Crystal & Symmetry & System & Functional & Result \\
\hline
PtHfSr$_{2}$O$_{6}$ & Fm-3m & at 10 GPa & PBEsol & onset of strong absorption (10 per μm) 4.419 eV; reflectance at 589 nm 15.95 %; refractive index at 589 nm 2.330; extinction coefficient at 589 nm 0.000 \\
Ba$_{3}$As$_{2}$S$_{8}$ & P-3m1 & +1.5% biaxial strain in the (0001) plane & r2SCAN & onset of strong absorption (10 per μm) 3.395 eV; reflectance at 589 nm 18.59 %; refractive index at 589 nm 2.515; extinction coefficient at 589 nm 0.024; refractive index at 193 nm 2.319; extinction coefficient at 193 nm 1.651 \\
CuPN$_{2}$ & I-42d & - & r2SCAN & onset of strong absorption (10 per μm) 3.503 eV; reflectance at 589 nm 19.09 %; refractive index at 589 nm 2.552; extinction coefficient at 589 nm 0.000; refractive index at 193 nm 2.178; extinction coefficient at 193 nm 1.000 \\
LiCu3ZrTe4 & P-43m & +1.2% shear strain between [001] and [110] & HSE06 & onset of strong absorption (10 per μm) 2.873 eV; reflectance at 589 nm 24.84 %; refractive index at 589 nm 2.987; extinction coefficient at 589 nm 0.000; refractive index at 193 nm 2.087; extinction coefficient at 193 nm 1.663 \\
ordered Al$_{0.75}$Ga$_{0.25}$N & Pm-3m & - & r2SCAN & onset of strong absorption (10 per μm) 6.068 eV; reflectance at 589 nm 15.71 %; refractive index at 589 nm 2.313; extinction coefficient at 589 nm 0.000; refractive index at 193 nm 3.089; extinction coefficient at 193 nm 0.278 \\
Cu$_{2}$SiSe$_{3}$ & Cc & +1.5% biaxial strain in the (100) plane & LC-ωPBE & onset of strong absorption (10 per μm) 6.321 eV; reflectance at 589 nm 15.16 %; refractive index at 589 nm 2.275; extinction coefficient at 589 nm 0.000; refractive index at 193 nm 3.319; extinction coefficient at 193 nm 0.274 \\
CTe$_{2}$ & Cmce & - & r2SCAN+D3(BJ) & onset of strong absorption (10 per μm) 1.368 eV; reflectance at 589 nm 41.25 %; refractive index at 589 nm 3.126; extinction coefficient at 589 nm 2.064; refractive index at 193 nm 2.099; extinction coefficient at 193 nm 0.769 \\
AuCl$_{3}$ & P2$_{1}$/c & +2.25% biaxial strain in the (001) plane & evGW0@r2SCAN & onset of strong absorption (10 per μm) 3.969 eV; reflectance at 589 nm 12.27 %; refractive index at 589 nm 2.078; extinction coefficient at 589 nm 0.000; refractive index at 193 nm 2.353; extinction coefficient at 193 nm 1.488 \\
ordered PbSe$_{0.5}$Te$_{0.5}$ & Cm & - & HSE06 & onset of strong absorption (10 per μm) 1.671 eV; reflectance at 589 nm 51.69 %; refractive index at 589 nm 5.632; extinction coefficient at 589 nm 1.626; refractive index at 193 nm 0.738; extinction coefficient at 193 nm 1.940 \\
CaSbO$_{3}$ & R-3 & - & HLE17 & onset of strong absorption (10 per μm) 2.441 eV; reflectance at 589 nm 19.73 %; refractive index at 589 nm 2.598; extinction coefficient at 589 nm 0.002; refractive index at 193 nm 2.072; extinction coefficient at 193 nm 1.039 \\
KCsSe & P4/nmm & on the lattice of CsTlSe & HSE06 & onset of strong absorption (10 per μm) 3.960 eV; reflectance at 589 nm 10.74 %; refractive index at 589 nm 1.975; extinction coefficient at 589 nm 0.000; refractive index at 193 nm 1.373; extinction coefficient at 193 nm 1.225 \\
CuSrSF & P4/nmm & -1.2% uniaxial strain along [001] & PBEsol & onset of strong absorption (10 per μm) 2.821 eV; reflectance at 589 nm 22.23 %; refractive index at 589 nm 2.779; extinction coefficient at 589 nm 0.111; refractive index at 193 nm 2.429; extinction coefficient at 193 nm 0.848 \\
HfSc$_{2}$CaO$_{6}$ & P-6m2 & - & HSE06 & onset of strong absorption (10 per μm) 5.262 eV; reflectance at 589 nm 11.87 %; refractive index at 589 nm 2.051; extinction coefficient at 589 nm 0.000; refractive index at 193 nm 2.364; extinction coefficient at 193 nm 0.690 \\
PbLa$_{2}$I$_{2}$ & R-3m & +1% biaxial strain in the (001) plane, other dimensions held & M05-2X & onset of strong absorption (10 per μm) 3.080 eV; reflectance at 589 nm 21.83 %; refractive index at 589 nm 2.754; extinction coefficient at 589 nm 0.000; refractive index at 193 nm 2.520; extinction coefficient at 193 nm 1.630 \\
AuScLu$_{2}$O$_{6}$ & P-1 & - & PBEsol & onset of strong absorption (10 per μm) 2.603 eV; reflectance at 589 nm 21.78 %; refractive index at 589 nm 2.748; extinction coefficient at 589 nm 0.069; refractive index at 193 nm 2.320; extinction coefficient at 193 nm 1.388 \\
Mg2AsN3 & Cmc21 & +2.25% shear strain between [100] and [001] & LAK & onset of strong absorption (10 per μm) 5.006 eV; reflectance at 589 nm 12.55 %; refractive index at 589 nm 2.097; extinction coefficient at 589 nm 0.000; refractive index at 193 nm 2.522; extinction coefficient at 193 nm 0.783 \\